First-principles data

At the ωB97X-D3(BJ) level, the transition state of the gas-phase reaction HfCp2Cl2 + cyclo[NHSiH2NHSiH2] → Hf(NHSiH2NHSiH2(cyclo[CHCHCHCHCH]))CpCl2 (singlet path; second reactant: a molecular model of a silazane ring of two Si; surface modeled: silicon nitride) (remark: another of the model's groups binds in the highest saddle, which may lie too low) shows a Mayer bond order of the breaking Hf–C bond of 0.60, a Mayer bond order of the breaking Si–N bond of 0.76 and a Mayer bond order between the bond-forming Hf and N atoms of 0.57.